[DFT-r2SCAN] amorphous InGaZnO4 of low density (4.75 g/cm³), O atom (bonded to 2 In and 1 Zn; 2.88 Å from the defect) at an O vacancy holding one H (charge +1; as H on metal; the missing O was bonded to 2 In and 1 Ga; nearest metals Ga at 1.7 Å, In at 2.2 Å, In at 2.3 Å, Ga at 3.0 Å and Zn at 3.1 Å) (remark: not checked against measurements; a learned potential made the glass; without the cell's charged background, about 0.2 eV higher per unit of positive charge; with the core hole its sign may differ): ΔEB(O 1s, initial state) with respect to the pristine-film O average = -0.16 eV, initial-state oxygen 1s core-electron binding energy minus that of the same atom without the defect = 0.42 eV
[DD-PBE0] F on O's site in amorphous In-Ga oxide (In:Ga = 2:1), at an O site originally bonded to In at 2.12 Å, In at 2.15 Å, In at 2.24 Å, In at 2.26 Å (remark: a learned potential made the glass; not checked against measurements; one site in one model; it settled at another place or with other bonds; includes a lasting rearrangement of the glass): Fermi level, counted upwards from the conduction band minimum, at which the ion takes two electrons and parts into a neutral O vacancy and a distant ion (charge +1) = 0.85 eV
[LC-ωPBE-D3(BJ)/SMD//B3LYP-D4] Si-O scission of Si(C(CH3)3)(OH)2-OSiH3 by HF + H3O⁺, aqueous phase, low-k or silane-monolayer cluster model, associative reaction path, 1 M etchant as a preformed complex, 3 added explicit waters (remark: this method missed its lab check; in ωB97M-V/SMD it lies below a neighboring minimum, so is no barrier from that side): G(TS3, H transfer) − G(isolated reactants) at 25 °C = 59.7 kJ/mol, ΔG‡ of TS4 (Si–O bond scission) measured from the separated reactants at 25 °C = 60.2 kJ/mol
[DFT-r2SCAN] amorphous In-Ga oxide (In:Ga = 1:5), O atom (bonded to 3 Ga; 3.79 Å from the defect) at an O vacancy (charge +2; the missing O was bonded to 3 Ga; nearest metals Ga at 2.1 Å, Ga at 2.4 Å, Ga at 3.0 Å, Ga at 3.1 Å and Ga at 3.6 Å) (remark: such values missed their lab check; a learned potential made the glass; includes a lasting rearrangement of the glass): ¹⁷O QCC (C_Q) = 5.00 MHz, electric field gradient asymmetry parameter = 0.69
[DFT-HSE06] alpha-quartz SiO2 (space group P3221), Hf on Si's site next to Sn on Si's site, charge +1, spin 1/2, about C1 symmetry, nucleus: O with 1 Si at 1.61 Å and 1 Hf at 1.89 Å, 2.54 Å from the atom with the most spin: smallest-magnitude principal value of the ¹⁷O hyperfine tensor = 0.17 MHz, ¹⁷O principal hyperfine coupling constant (middle by magnitude) = 0.52 MHz, ¹⁷O A-tensor eigenvalue of largest magnitude = -21.2 MHz, core-polarization contribution to the ¹⁷O isotropic hyperfine coupling constant = 5.70 MHz
[r²SCAN on HSE06 geometries] wurtzite aluminium nitride (space group P63mc), Pd substituting for Al, charge 0, spin 3/2, about C3v symmetry, nucleus: Pd with 4 N at 2.08 to 2.10 Å, part of the defect and with the most spin (remark: transition-metal guests' couplings missed their lab check; the orbital term is left out, and may be large): Pd-105 anisotropic hf coupling b (A_parallel = a_iso + 2b) = 1.38 MHz
[DFT-HSE06] carbon on the oxygen site with added hydrogen near the interface of a-HfO2 on a-In3GaZn2O8, within non-crystalline In3GaZn2O8, 2.5 Å from interface no. 1 (remark: one site in one model; one charge is only metastable; the passivant doesn't stay bonded at the defect; includes a wider rearrangement of the stack; its depth differs with its charge; this method missed its lab check): ε(+3/+2) − E_VBM, a-In3GaZn2O8 = 3.55 eV
[DFT-HSE06] H interstitial in 2:2:1 (In:Ga:Zn) amorphous In-Ga-Zn oxide, realization no. 6 of the 168-atom cell, electron chemical potential at the CBM, atomic reference ½H2 (remark: a learned potential made the glass; not checked against measurements; includes a lasting rearrangement of the glass): formation energy at the energetically preferred site for a hydroxyl beside a pair of trapped electrons, net charge -1 = -0.06 eV
[PW6B95-D3(BJ)//ωB97X-D3(BJ)] reactant-complex minimum on the gas-phase potential energy surface for the protolysis SnCl4 + CH3C(O)OH → Sn(CH3C(O)O)Cl3 + HCl, spin multiplicity 1 (remark: not checked against measurements): H(298 K) − ΣH(free reactants, 298 K) = -33.3 kJ/mol
[HSE06 on r²SCAN geometries] interstitial Sn atom in porous organosilicate glass (SiCOH) with two methyls per three Si atoms, q = 0, mean over supercells (remark: not checked against measurements; the glass is a bond-switching model): migration barrier over 10 Å from the lowest-energy site = 2.09 eV
[rev-vdW-DF2] the reaction AlH(CH3)2* → AlH(CH3)* + CH3* on Al/Rh-terminated RhAl(110) precovered with 15.8 Rh per nm², 1.01 nm² cell (remark: this method missed its lab check on clean surfaces' barriers; a bond is so stretched that an adsorbate may be little more than its pieces; a pose with a barely broken bond is lower; an adsorbed state may be short-lived; the barrier may be far too high, as the top wasn't joined to the reactant; no saddle, as the path falls straight to the products): peak energy of the proposed pathway relative to the adsorbed products at infinite separation = 0.73 eV
[r²SCAN ΔSCF] amorphous In-Ga-Zn-O (In:Ga:Zn = 1:3:2), Zn atom (neighbours O at 1.96, 2.07 and 2.23 Å; H at 1.56 Å; nearest metal Zn at 2.79 Å; 1.56 Å from the defect) at interstitial H (charge -1; as H on metal; nearest metals Zn at 1.6 Å, Ga at 1.9 Å, Ga at 2.7 Å, Zn at 2.7 Å and Zn at 3.6 Å) (remark: not checked against measurements; a learned potential made the glass; usually not the lowest form at this charge; without the cell's charged background, about 0.2 eV higher per unit of positive charge): Zn 2p core-level binding energy shift relative to the Zn average in the defect-free film = 0.18 eV
[DFT-HSE06] monoclinic ZrO2 (space group P21/c), Ta on Zr's site next to a vacancy of Zr, in its lowest form at each charge (remark: not checked against measurements): lowest principal elastic dipole moment at charge -3 and EF = Ev (positive sign: defect expands the lattice) = -5.4 eV, median eigenvalue of Pij for q = -3 and EF = Ev (positive = lattice expansion) = 1.0 eV, P1 in the -3 charge state for EF = Ev (elastic dipole principal values ordered P1 ≥ P2 ≥ P3, positive for dilatation of the crystal) = 12.0 eV
[HSE06 on r²SCAN geometries] amorphous In-Ga-Zn-O (In:Ga:Zn = 1:4:1), Ga atom (bonded to 4 O; 3.57 Å from the defect) at an O vacancy holding two H (charge +2; as one H on metal and a hydroxyl; the missing O was bonded to 2 Ga and 1 Zn; nearest metals Ga at 1.8 Å, Ga at 1.9 Å, Zn at 2.6 Å, Ga at 2.9 Å and Ga at 3.7 Å) (remark: such values missed their lab check; a learned potential made the glass): gallium-71 quadrupolar coupling C_Q = 19.6 MHz
[ωB97X-D3(BJ)] reactant complex of the gas-phase silylation WH2Cp2 + Si2Cl6 → WH(SiCl3)Cp2 + SiHCl3, spin multiplicity 1: W–H distance (bond broken in the reaction) = 1.72 angstrom, W-H Mayer bond order (bond broken by the reaction) = 0.85, length of the silicon–silicon bond that breaks during the reaction = 2.34 angstrom, Mayer bond order of the Si-Si bond cleaved in the reaction = 0.89, r(W–Si) for the bond made in the reaction = 4.46 angstrom, MBO(W–Si) for the bond formed during the reaction = 0.00
[B2GP-PLYP-D3(BJ)//ωB97X-D3(BJ)] gas-phase EI fragmentation pathway Co(CF3)(CO)3 + e⁻ → [Co(CO)3]⁺ + CF3 + 2e⁻ (remark: not checked against measurements; a ground state's spin is unsure): thermodynamic energy threshold E_thr at 0 K = 9.92 eV